First-principles data

Q: What does transition-state theory on r2SCAN+rVV10 give for the reaction O-H* + Ge(OEt)4 → O-Ge(OEt)3* + EtOH (first ligand exchange) on α-cristobalite SiO2(101) slab with 4.9 single Si–OH groups per square nanometer of surface (1.63 nm² cell) (remark: this method missed its lab check on barriers)?
A: The log10 of the rate constant of crossing the barrier in s⁻¹ (from the adsorbed state, 100 °C) is 2.6, the log10 of the rate constant of crossing the barrier in s⁻¹ (from the adsorbed state, 200 °C) is 4.6, the log10 of the rate constant of crossing the barrier in s⁻¹ (from the adsorbed state, 300 °C) is 5.9 and the log10 of the rate constant of crossing the barrier in s⁻¹ (from the adsorbed state, 400 °C) is 6.8.

Q: What does transition-state theory on HSE06-D3(BJ)//r2SCAN+rVV10 give for the reaction O-H* + TiCl4 → O-TiCl3* + HCl (first ligand exchange) on 4H-SiC(0001) passivated by one OH per top Si atom (0.98 nm² cell) (remark: r2SCAN+rVV10 missed its lab check on barriers; a higher saddle may lie on the way; on the hexagonally stacked one of this polytype's two terraces)?
A: The log10 of the rate constant of crossing the barrier in s⁻¹ (from the adsorbed state, 300 °C) is 4.5 and the log10 of the rate constant of crossing the barrier in s⁻¹ (from the adsorbed state, 400 °C) is 5.4.

Q: What does transition-state theory on ωB97M-V//r2SCAN+rVV10 give for the reaction O-H* + ZnEt2 → O-ZnEt* + C2H6 (first ligand exchange) on a-Al2O3 surface, OH coverage 7.2 nm⁻² (1.11 nm² cell) (remark: r2SCAN+rVV10 missed its lab check on barriers; one patch of a glass that a learned potential made)?
A: The log10 of the rate constant of crossing the barrier in s⁻¹ (from the adsorbed state, 100 °C) is 6.2, the log10 of the rate constant of crossing the barrier in s⁻¹ (from the adsorbed state, 200 °C) is 7.5, the log10 of the rate constant of crossing the barrier in s⁻¹ (from the adsorbed state, 300 °C) is 8.3 and the log10 of the rate constant of crossing the barrier in s⁻¹ (from the adsorbed state, 400 °C) is 8.9.

Task: estimate the transition-state theory on rev-vdW-DF2//r2SCAN+rVV10 result for the reaction Al(CH3)3(g) → Al(CH3)2* + CH3* (dissociative adsorption; Al(CH3)2 goes to the N atom and CH3 to the Ga atom) at two top atoms that face each other across a trough (bare Ga and bare N) on clean GaN(10-10) (1.32 nm² cell) (remark: r2SCAN+rVV10 missed its lab check on barriers).
Answer: log10 of the rate constant of crossing the barrier in s⁻¹ (from the adsorbed state, 700 °C) 11.6, log10 of the rate constant of crossing the barrier in s⁻¹ (from the adsorbed state, 900 °C) 11.7 and log10 of the rate constant of crossing the barrier in s⁻¹ (from the adsorbed state, 1100 °C) 11.7

Q: What does transition-state theory on RPBE//r2SCAN+rVV10 give for the reaction GaCl3(g) → GaCl2* + Cl* (dissociative adsorption; GaCl2 goes to the P atom and Cl to the In atom) at two bonded surface atoms (bare In and bare P) on bare InP(111)A(2×2) slab (1.80 nm² cell) (remark: r2SCAN+rVV10 missed its lab check on barriers)?
A: The log10 of the rate constant of crossing the barrier in s⁻¹ (from the adsorbed state, 400 °C) is 11.0, the log10 of the rate constant of crossing the barrier in s⁻¹ (from the adsorbed state, 550 °C) is 11.3 and the log10 of the rate constant of crossing the barrier in s⁻¹ (from the adsorbed state, 700 °C) is 11.4.

Task: estimate the transition-state theory on RPBE//r2SCAN+rVV10 result for the etch step (*Si)SiBr3 + Br(g) → *Si• + SiBr4(g) (Br• breaking the last Si-Si back bond; once the site has reacted with 2 HBr) on H-terminated Si(111) with one H per top-layer Si atom (1.15 nm² cell) (remark: r2SCAN+rVV10 missed its lab check on barriers; semilocal DFT tends to lower or remove radicals' barriers; the path was followed in a higher electronic state).
Answer: log10 of the rate constant of crossing the barrier in s⁻¹ (from the adsorbed state, 25 °C) 1.7 and log10 of the rate constant of crossing the barrier in s⁻¹ (from the adsorbed state, 250 °C) 6.3

Task: estimate the transition-state theory on rev-vdW-DF2//r2SCAN+rVV10 result for the reaction CH2CH(CH3)2* → H* + CH2C(CH3)2(g) (β-hydride elimination; the group's β H atom goes to a surface Ge atom that is two bonds from its site) at the two atoms of one dimer (Ge-CH2CH(CH3)2 and Ge-H) on 2×1-reconstructed Si(001) surface with its top layer of Ge, otherwise clean (2.36 nm² cell) (remark: not checked against measurements; a state with two lone dangling bonds may have a lower, spin-polarized form; the products lie above the transition state).
Answer: log10 of the rate constant of crossing the barrier in s⁻¹ (400 °C) 4.5, log10 of the rate constant of crossing the barrier in s⁻¹ (600 °C) 6.5, log10 of the rate constant of crossing the barrier in s⁻¹ (800 °C) 7.9 and log10 of the rate constant of crossing the barrier in s⁻¹ (1000 °C) 8.8

Q: What does transition-state theory on rev-vdW-DF2//r2SCAN+rVV10 give for the reaction Cl* + H* → HCl(g) (recombinative desorption) at two top atoms that face each other across a trough (Ga-Cl and P-H) on GaP(110) slab, otherwise clean (1.25 nm² cell) (remark: r2SCAN+rVV10 missed its lab check on barriers; the products lie above the transition state; the saddle may be that of another motion)?
A: The log10 of the rate constant of crossing the barrier in s⁻¹ (400 °C) is 6.6, the log10 of the rate constant of crossing the barrier in s⁻¹ (550 °C) is 7.9 and the log10 of the rate constant of crossing the barrier in s⁻¹ (700 °C) is 8.8.

Q: What does transition-state theory on rev-vdW-DF2//r2SCAN+rVV10 give for the reaction N-ZrCl2(NH2)* + NH3 → N-ZrCl(NH2)2* + HCl (co-reactant's ligand exchange; following N-H* + ZrCl4 → N-ZrCl3* + HCl and then N-ZrCl3* + NH3 → N-ZrCl2(NH2)* + HCl; the grafted Zr is bonded to one N and three NH2 of the surface) on β-Si3N4(0001) with 6.0 NH2 and 6.0 NH per nm² (1.50 nm² cell) (remark: r2SCAN+rVV10 missed its lab check on barriers; the products lie above the transition state)?
A: The log10 of the rate constant of crossing the barrier in s⁻¹ (from the adsorbed state, 300 °C) is 3.0 and the log10 of the rate constant of crossing the barrier in s⁻¹ (from the adsorbed state, 400 °C) is 4.2.

Q: What does transition-state theory on r2SCAN+rVV10 give for the reaction BCl* → B* + Cl* (decomposition of an adsorbed fragment; the group's Cl moves to a surface Ge atom that is two bonds from its site) bridging the two atoms of one dimer (Ge and Ge) on clean Ge(001)-(2×1) apart from the reaction site (2.56 nm² cell) (remark: this method missed its lab check on barriers)?
A: The log10 of the rate constant of crossing the barrier in s⁻¹ (300 °C) is 1.6, the log10 of the rate constant of crossing the barrier in s⁻¹ (400 °C) is 3.3 and the log10 of the rate constant of crossing the barrier in s⁻¹ (500 °C) is 4.5.

Q: What does transition-state theory on rev-vdW-DF2//r2SCAN+rVV10 give for the reaction H* + H* → H2(g) (recombinative desorption) at two bonded surface atoms (Ga-H and As-H) on otherwise clean GaAs(110), strained by −3.0% in its plane (1.27 nm² cell) (remark: r2SCAN+rVV10 missed its lab check on barriers; a higher saddle may lie on the way)?
A: The log10 of the rate constant of crossing the barrier in s⁻¹ (400 °C) is 4.4, the log10 of the rate constant of crossing the barrier in s⁻¹ (550 °C) is 6.0 and the log10 of the rate constant of crossing the barrier in s⁻¹ (700 °C) is 7.1.

Task: estimate the transition-state theory on rev-vdW-DF2//r2SCAN+rVV10 result for the reaction AlCH3(g) + H* → AlH(CH3)* (insertion in a surface bond) at a surface N atom on H-covered InN(000-1) (H on three top atoms in four, 1.30 nm² cell) (remark: not checked against measurements).
Answer: log10 of the rate constant of crossing the barrier in s⁻¹ (from the adsorbed state, 400 °C) 0.4, log10 of the rate constant of crossing the barrier in s⁻¹ (from the adsorbed state, 550 °C) 2.5 and log10 of the rate constant of crossing the barrier in s⁻¹ (from the adsorbed state, 700 °C) 4.1

Task: estimate the transition-state theory on r2SCAN+rVV10 result for the reaction CH3* + H* → CH4(g) (recombinative desorption) at two neighbouring top atoms (Ga-CH3 and Ga-H) on otherwise H-covered Al0.5Ga0.5N(0001) (H on three top atoms in four, 1.02 nm² cell) (remark: this method missed its lab check on barriers; one random arrangement of the alloy).
Answer: log10 of the rate constant of crossing the barrier in s⁻¹ (700 °C) 0.8, log10 of the rate constant of crossing the barrier in s⁻¹ (900 °C) 2.9 and log10 of the rate constant of crossing the barrier in s⁻¹ (1100 °C) 4.4

Task: estimate the transition-state theory on r2SCAN+rVV10 result for the reaction H2O(g) → OH* + H* (dissociative adsorption) at two neighbouring top atoms (bare C and bare C) on diamond (111) (H-terminated apart from the reacting site) (0.88 nm² cell) (remark: this method missed its lab check on barriers; a spin crossing wasn't calculated; a structure isn't fully relaxed).
Answer: log10 of the rate constant of crossing the barrier in s⁻¹ (from the adsorbed state, 700 °C) 9.4

Q: What does transition-state theory on rev-vdW-DF2//r2SCAN+rVV10 give for the reaction N-TiBr3* + NH3 → N-TiBr2(NH2)* + HBr (co-reactant's ligand exchange; following N-H* + TiBr4 → N-TiBr3* + HBr; the grafted Ti is bonded to one N and two NH of the surface) on TiN(111) with a full monolayer of NH in the next-layer N positions (0.93 nm² cell) (remark: r2SCAN+rVV10 missed its lab check on barriers; a higher saddle may lie on the way; a lower path may exist; the products lie above the transition state)?
A: The log10 of the rate constant of crossing the barrier in s⁻¹ (from the adsorbed state, 300 °C) is -1.0 and the log10 of the rate constant of crossing the barrier in s⁻¹ (from the adsorbed state, 400 °C) is 1.0.

Q: What does transition-state theory on ωB97M-V//r2SCAN+rVV10 give for the reaction O-Zr(NMe2)3* + H2O → O-Zr(NMe2)2(OH)* + HNMe2 (co-reactant's ligand exchange; following O-H* + Zr(NMe2)4 → O-Zr(NMe2)3* + HNMe2; the grafted Zr is bonded to two O and one OH of the surface) on a-Ta2O5 surface, OH coverage 4.7 nm⁻² (1.27 nm² cell) (remark: r2SCAN+rVV10 missed its lab check on barriers; a higher saddle may lie on the way; one patch of a glass that a learned potential made; the reference surface relaxed to a lower form; the starting fragment isn't quite the equation's)?
A: The log10 of the rate constant of crossing the barrier in s⁻¹ (from the adsorbed state, 300 °C) is 4.9 and the log10 of the rate constant of crossing the barrier in s⁻¹ (from the adsorbed state, 400 °C) is 6.0.

Task: estimate the transition-state theory on HSE06-D3(BJ)//r2SCAN+rVV10 result for the reaction Sn (adatom) + Si (top layer) → Sn (top layer) + Si (adatom) (an adatom's exchange into the top layer) on clean 2×1 surface of pseudomorphic Si0.75Ge0.25(001) with the Si in-plane lattice parameter (in-plane strain −1.0%) (2.36 nm² cell) (remark: not checked against measurements; a spin crossing wasn't calculated; its electronic state is in doubt; one random arrangement of the alloy).
Answer: log10 of the rate constant of crossing the barrier in s⁻¹ (400 °C) 1.3, log10 of the rate constant of crossing the barrier in s⁻¹ (600 °C) 3.9, log10 of the rate constant of crossing the barrier in s⁻¹ (800 °C) 5.6 and log10 of the rate constant of crossing the barrier in s⁻¹ (1000 °C) 6.7

Task: estimate the transition-state theory on rev-vdW-DF2//r2SCAN+rVV10 result for the reaction OMe* → H2C=O* + H* (ligand's decomposition on a metal; following MeOH → OMe* + H) on clean Al(111) (1.10 nm² cell).
Answer: log10 of the rate constant of crossing the barrier in s⁻¹ (100 °C) -10.0, log10 of the rate constant of crossing the barrier in s⁻¹ (200 °C) -5.3, log10 of the rate constant of crossing the barrier in s⁻¹ (300 °C) -2.2 and log10 of the rate constant of crossing the barrier in s⁻¹ (400 °C) 0.0

Task: estimate the transition-state theory on ωB97M-V//r2SCAN+rVV10 result for the ligand transfer O* + Hacnac → O-H* + acnac* (acnac = 4-iminopent-2-en-2-olate), which hands acnac to a top Hf atom (originally bonded to 6 O) on unmodified (-111) face of monoclinic-phase HfO2 (1.31 nm² cell) (remark: not checked against measurements; the barrier may be largely the molecule's release from another site).
Answer: log10 of the rate constant of crossing the barrier in s⁻¹ (from the adsorbed state, 150 °C) 8.6, log10 of the rate constant of crossing the barrier in s⁻¹ (from the adsorbed state, 250 °C) 9.4 and log10 of the rate constant of crossing the barrier in s⁻¹ (from the adsorbed state, 350 °C) 9.9

Task: estimate the transition-state theory on ωB97M-V//r2SCAN+rVV10 result for the reaction O-H* + TiCp2Me2 → O-Ti(C5H5)2Me* + CH4 (first ligand exchange) on hydroxylated anatase TiO2(001), with 4.7 terminal OH per nm² (1.28 nm² cell) (remark: r2SCAN+rVV10 missed its lab check on barriers).
Answer: log10 of the rate constant of crossing the barrier in s⁻¹ (from the adsorbed state, 100 °C) 6.9, log10 of the rate constant of crossing the barrier in s⁻¹ (from the adsorbed state, 200 °C) 8.0, log10 of the rate constant of crossing the barrier in s⁻¹ (from the adsorbed state, 300 °C) 8.8 and log10 of the rate constant of crossing the barrier in s⁻¹ (from the adsorbed state, 400 °C) 9.3

Q: What does transition-state theory on rev-vdW-DF2//r2SCAN+rVV10 give for the reaction W(CO)5* → W(CO)4* + CO* (further dissociation; following W(CO)6 → W(CO)5* + CO*; the grafted W is bonded to four Cu of the surface) on clean Cu(111) (0.88 nm² cell) (remark: not checked against measurements)?
A: The log10 of the rate constant of crossing the barrier in s⁻¹ (100 °C) is 2.5, the log10 of the rate constant of crossing the barrier in s⁻¹ (200 °C) is 4.7, the log10 of the rate constant of crossing the barrier in s⁻¹ (300 °C) is 6.1 and the log10 of the rate constant of crossing the barrier in s⁻¹ (400 °C) is 7.1.